compound	symmetry	case	method	remark	result
GaN (wurtzite), Ca content 16.7% and Hf content 16.7% of cation sites	-	stress-free, one quasi-random Ga32Ca8Hf8N48 cell, uniform polarization reversal through the layered hexagonal structure	LDA	the same calculation in r2SCAN+rVV10 missed its lab check; real films switch at far lower fields	homogeneous-switching coercive field from the path's steepest slope, forward 20.6 MV/cm; intrinsic coercive field from the maximum slope of the switching path, backward 20.8 MV/cm
bare Ir(111)	-	N atom (in CH3N; bonded to C, and to 3 Ir of the surface) of the adsorbed product of the step NMe2* → NMe* + CH3* (earlier: NMe2 is adsorbed alone), coverage 0.98 per nm²	PBEsol ΔSCF on r2SCAN+rVV10 geometries	not checked against measurements; the product may have lower forms	core-level N 1s binding-energy shift (relative to N bonded to H and 2 C in gaseous HNMe2, after adding the adsorbate-free surface's work function) -0.83 eV
Ru70Ta30, amorphous phase	-	without spin	RPBE on rescaled r2SCAN cells	not checked against measurements; a learned potential made the glass	mass-to-volume ratio 13.20 g/cm3
wz-AlN with a cation-site Sc concentration of 16.7%	-	(0001) film at -2% biaxial strain, one quasi-random Al40Sc8N48 cell	r²SCAN	the same calculation in HSE06 missed its lab check	calculated bandgap (counting any defect levels) 4.50 eV
an O vacancy in a stack of amorphous SiO2 between TaN(001) electrodes with 4.0 more O per nm²	-	8.0 Å from the electrode's outer plane at interface 2, in the amorphous SiO2, at a site bonded to 2 Si, 8.0×10¹³ per cm²	HSE	one site in one model; not checked against measurements	formation energy at the Fermi energy of the electrode, using the O2 molecule as the chemical potential reference 5.23 eV; O transfer energy from this site to the nearer interface (negative = favourable) 1.92 eV
amorphous InGaZnO4 quenched at 270 K/ps	-	O atom (of a hydroxyl; neighbours In at 2.10 Å (which has 6 O), In at 2.13 Å (5 O); H at 0.977 Å; 0.98 Å from the defect) at an O vacancy holding two H (charge +2; as one H on metal and a hydroxyl; the missing O was bonded to 3 Zn; nearest metals Zn at 1.8 Å, Zn at 2.2 Å, Zn at 2.5 Å, Zn at 3.2 Å and In at 3.7 Å)	r2SCAN ΔSCF	a learned potential made the glass; without the cell's charged background, about 0.2 eV higher per unit of positive charge	ΔE_B(O 1s) with respect to the pristine-film O average 1.52 eV
(0001) surface of β-Si3N4 bearing 6.0 NH2 and 6.0 NH per square nanometer	-	band of the twist of NH2 bonded to two Si (mixed with the Mo-N stretch of N bonded to Mo and Si; the higher in wavenumber of 2 such; one mode per cell) at the reacting site after the step N-MoF5* + N2H4 → N-MoF4(NHNH2)* + HF (earlier: MoF6 binds at N-H and loses F as HF; one surface proton had also moved), 1.5 nm² cell	GGA-PBEsol	such values missed their lab check in r2SCAN+rVV10; the product may have lower forms	harmonic vibrational wavenumber ν̃ 1113 cm^-1
oxygen vacancy in amorphous mixed Ga–Zn oxide, metal ratio Ga:Zn = 1:1	-	162-atom sample no. 6, Fermi level at the conduction band minimum, against ½O2	DD-PBE0	a learned potential made the glass; not checked against measurements	formation energy at the most stable site in charge state +2 4.62 eV; formation energy at the most stable site in charge state 0 2.90 eV
non-crystalline In–Ga–Zn oxide with [In]:[Ga]:[Zn] = 3:1:1	-	O atom (bonded to 1 In, 1 Ga and 1 Zn; 3.30 Å from the defect) at an O vacancy (charge 0; the missing O was bonded to 2 In and 2 Zn; nearest metals In at 1.7 Å, Zn at 2.1 Å, In at 2.2 Å, Zn at 2.6 Å and Ga at 3.2 Å)	r²SCAN	not checked against measurements; a learned potential made the glass; with the core hole its sign may differ	initial-state contribution to the O 1s binding energy shift from the average over O atoms in the defect-free film -0.06 eV; defect-induced initial-state shift in the O 1s binding energy of the same atom 0.14 eV
gaseous IrCp(CO)(PMe3)	-	name: carbonyl(cyclopentadienyl)(trimethylphosphine)iridium	ωB97M-V//ωB97X-D3(BJ)	the ion is at best metastable	weight of Ir-centered 5d orbitals in the relaxed anion's excess-electron orbital 31 %; weight of C-centered 2p orbitals in the relaxed anion's excess-electron orbital 30 %; weight of P-centered 3p orbitals in the relaxed anion's excess-electron orbital 10 %; weight of P-centered 3s orbitals in the relaxed anion's excess-electron orbital 6 %; weight of Ir-centered 6s orbitals in the relaxed anion's excess-electron orbital 6 %; weight of O-centered 2p orbitals in the relaxed anion's excess-electron orbital 5 %
non-crystalline In–Ga–Zn oxide with [In]:[Ga]:[Zn] = 1:3:2	-	H atom (neighbours Ga at 1.58 Å (which has 3 O); nearest O at 2.57 and 2.67 Å) at an O vacancy holding one H (charge -1; as H on metal; the missing O was bonded to 2 In and 1 Ga; nearest metals In at 1.4 Å, In at 1.8 Å, Ga at 2.3 Å, Zn at 3.4 Å and Zn at 3.4 Å)	HSE06 on r2SCAN geometries	such values missed their lab check, which had only other elements; a learned potential made the glass; metals trap two of the electrons, and in HSE06 such forms are almost never as stable as charge +1	²H quadrupole coupling constant C_Q 0.071 MHz; asymmetry η_Q of the quadrupole coupling tensor 0.05
single Ag atom on unsupported monolayer hexagonal BN with one B vacancy at 6% equibiaxial tensile strain	-	at the transition state for passing through	r2SCAN+rVV10	-	out-of-plane distance from the center plane of the sheet 0.00 Å; net atomic charge of Ag from Bader analysis 0.81 e; Hirshfeld moment on Ag 0.58 μ_B; total spin magnetic moment 2 μ_B; r_min(Ag–N) 1.97 Å; energy penalty for distorting the sheet 0.29 eV
dissociation of an isolated CHF2CF2CHF2 molecule into CHF2CF2CF2 and H⁻ upon capture of a free electron	-	parent molecule: 1,1,2,2,3,3-hexafluoropropane	r2SCAN-D4//ωB97X-D3(BJ)	not checked against measurements	E_th (thermochemical, 0 K) 3.42 eV
wurtzite AlN	-	B_{Al}–V_{N} center, charge +1	r²SCAN	the vacancy's electrons may be shared out unevenly	mean QTAIM charge q(N) of 3 atoms 2.0 Å from the centre of the defect -2.35 e; Al Bader charge averaged over 2 atoms of the type with the lower signed value among 2 types 2.6 Å from the defect center 1.83 e; Bader charge of one Al atom 2.6 Å from the defect center (higher value of the 2 types at that distance) 1.99 e; Bader charge of one Al atom 2.8 Å from the defect center 2.40 e; Bader charge of one N atom 2.9 Å from the defect center -2.39 e; Bader charge of one Al atom 3.1 Å from the defect center 2.40 e
Hf0.5Zr0.5O2/SiO2 on Si(001)	-	model's 17 O atoms bonded to two Zr and one Hf in the amorphous Hf0.5Zr0.5O2 in a stack	PBEsol on HSE06 geometries	atoms' shifts narrowly missed their lab check; one small model of the interface; includes this model's interface dipole	initial-state ⟨ΔBE⟩ of O 1s vs. the interior average of the amorphous SiO2 on top of the channel -0.09 eV; minimum initial-state O 1s BE shift vs. the mean BE inside a-SiO2 on the channel's top face -0.48 eV; highest initial-state ΔE_B(O 1s) relative to the mean E_B inside the amorphous SiO2 layer on the upper side of the channel 0.30 eV
gas-phase reaction SnMe3(OiPr) → SnMe3(OH) + propene	-	-	transition-state theory on ωB97M(2)//PBE0-D3(BJ)	not checked against measurements	log10[k∞(200 °C)/s⁻¹] -14.8; log10[k∞(300 °C)/s⁻¹] -9.8; log10[k∞(400 °C)/s⁻¹] -6.3
NH2/H-terminated Si(100)-(2×1), one of each per dimer, with all NH2 groups on the same side of the dimer row	-	reaction N-H* + SiH2Cl2 → N-SiH2Cl* + HCl (first ligand exchange), 1.18 nm² cell	RPBE//r2SCAN+rVV10	not checked against measurements	adsorption energy before reaction (negative if bound) 0.21 eV; reaction energy with both reactants and products at infinite separation 0.45 eV; reaction energy ΔE, separated reactants → separated products, at the most favorable site found 0.45 eV; energy of reaction from isolated reactants to adsorbed products, before any product desorbs 0.73 eV; energy cost of desorbing the gaseous product from the surface -0.27 eV
fluorinated wurtzite ZnO(10-10), with 11.9 F per nm²	-	band of the antisymmetric Zn-O stretch of O bonded to four Zn (mixed with the skeletal bend at Zn bonded to two F and two O; skeletal bend at Zn bonded to F and three O; 8 modes per cell), 1.3 nm² cell	r2SCAN+rVV10	such values missed their lab check in r2SCAN+rVV10	harmonic wavenumber of the lowest mode in the band 515 cm^-1; ν̃_harm of the band's highest-wavenumber component 559 cm^-1; harmonic vibrational wavenumber for light polarised along the surface normal 558 cm^-1; harmonic frequency for in-plane polarization 516 cm^-1
1T-HfS2	-	C_{S} defect	G₀W₀@r2SCAN + r2SCAN+rVV10 relaxation energies	not converged with the cell's size; not checked against measurements	ε(2+/+) − E_v 0.76 eV
polar orthorhombic (Pca21) HfO2 with Te on 6.25% of the cation sites	-	stress-free, one quasi-random Hf30Te2O64 cell	HSE	not checked against measurements	cell parameter a 5.270 Å; b-axis lattice parameter 5.052 Å; cell length c 5.074 Å
HfO2(-111) (monoclinic, hydroxylated, 2.3 terminal OH nm⁻² + 2.3 bridging OH nm⁻²)	-	O atom (bonded to C and Si, and to Hf of the surface; one of 2 alike) of intact adsorbed Si(OEt)4, coverage 0.76 per nm²	r2SCAN on r2SCAN+rVV10 geometries	-	ground-state q_Bader(O) -1.35 e; final-state Bader charge of O, including the core-hole charge -0.80 e; core-hole-induced increase in the adsorbate's Bader electron count (overestimates CT) 0.19; max–min spread in initial-state O 1s chemical shifts among like atoms 0.12 eV
Zr-substituted brookite TiO2 (3 Zr replacing Ti per 8 formula units)	-	one quasi-random cell, stress-free	GGA-PBEsol	the same calculation in r2SCAN+rVV10 missed its lab check; the brookite cell is partly reconstructed; these methods wrongly put other TiO2 phases below rutile; the brookite cell's phonons weren't tested	E_rel (rutile reference) -58.2 meV per formula unit
SiMe2(NMe2)2 adsorbed on TiN(111), with a full layer of NH in the places of the next N	-	coverage 1.08 per nm², intact	r2SCAN+rVV10	an idealized termination	deformation energy of the surface 0.02 eV; ΔE_def of the adsorbate 0.04 eV; adsorbate-surface interaction energy E_int at the adsorbed geometry -0.68 eV; non-local dispersion part of the adsorption energy -0.51 eV
oxygen vacancy near the a-Al2O3/a-InGaZnO4 interface	-	3.1 Å into the amorphous Al2O3 from interface 2, at a site bonded to 3 Al, Fermi level at the VBM of amorphous InGaZnO4, against O2 molecules	r²SCAN	one site in one model; not checked against measurements	formation energy of the +1 charge state 3.19 eV; formation energy of the 0 charge state 5.90 eV
Pd5HgAs	No. 123	r2SCAN structure	LAK + Boltzmann transport with a constant mean free path	the same calculation in r2SCAN missed its lab check; a component's sign depends on the scattering that is assumed	ordinary R_H at 295 K (H ∥ a, low-field limit, negative if electron-like) 2.28 ×10⁻¹⁰ m³/C; low-field ordinary Hall coeff. (295 K, B ∥ c, n-type negative) 1.70 ×10⁻¹⁰ m³/C; orientation-averaged normal Hall coefficient at 295 K (low field, negative for n-type conduction) 2.08 ×10⁻¹⁰ m³/C
Ruddlesden-Popper Sr3Ti2O7 supercell (2 f.u.) in which Pb replaces 1 of the Sr atoms	-	stress-free, space group P1, the ideal Ruddlesden-Popper cell's axes a ≤ b	GGA-PBEsol	the same calculation in r2SCAN+rVV10 missed its lab check; the cell is polar, so this may be a frozen ferroelectric's response	soft-mode frequency along the a axis 83 cm^-1; soft-mode frequency ω_s in the b direction 95 cm^-1; ω_soft (E ∥ c) 89 cm^-1; soft-mode dielectric strength normalised to the sum over all polar phonons (E ∥ a) 0.52; soft-mode dielectric strength normalised to the sum over all polar phonons (E ∥ b) 0.13; relative weight of the soft mode in the phonon part of the permittivity (E ∥ c) 0.11
zinc-blende AlSb	-	Sn_{Sb} defect	HSE	may be too deep; a lower state may be missing; not checked against measurements	emission FWHM at 300 K for electron capture in charge state 0 0.25 eV
clean Ru(0001) surface	-	reaction Hf(NEtMe)4 → Hf(NEtMe)3* + NEtMe* (Hf(NEtMe)4 = tetrakis(ethylmethylamido)hafnium) at a full inhibitor layer of ethanol (bound by EtOH → C2H5O* + ½ H2; 5.7 per nm²), 1.57 nm² cell	r2SCAN+rVV10	not checked against measurements; a product has no bond to the surface, and might desorb; includes a rearrangement of the surface; the inhibitors move aside, over an unknown barrier	E(adsorbed products) − E(separated reactants) -0.54 eV
adsorbate-free cubic-phase TaN(100) with structural distortion	-	O atom (bonded to C, and to Ta of the surface) of intact adsorbed acetic acid, coverage 0.65 per nm²	RPBE ΔSCF on r2SCAN+rVV10 geometries	its lab check passed, but had no case like this; the thin slab distorts; the surface is metastable, as it has a lower form; the slab is probably too thin, so it may be 0.4 eV off; at best metastable, as a reacted form is lower	binding energy of the O 1s photoemission line (zero at the Fermi level, calibrated using one measured line) 531.77 eV
dissociative electron capture by gaseous HCOOH to give HOCO⁻ and atomic hydrogen	-	parent molecule: formic acid	ωB97M-V//ωB97X-D3(BJ)	not checked against measurements	E_th (thermochemical, 0 K) 2.72 eV
the gas-phase reaction cod → cyclo[CH2CHCHCH2CHCHCHCH] + H2	-	cod: 1,5-cyclooctadiene	rev-vdW-DF2//PBE0-D3(BJ)	not checked against measurements	298 K enthalpy of reaction 92.9 kJ/mol
a vacancy of W in free-standing monolayer WSe2 (2H) under 2% biaxial compression	-	-	HSE	not checked against measurements	formation energy of the neutral defect relative to bulk bcc W 6.20 eV; formation energy of the neutral defect under W-rich conditions 6.20 eV; formation energy of the neutral defect under Se-rich conditions 4.29 eV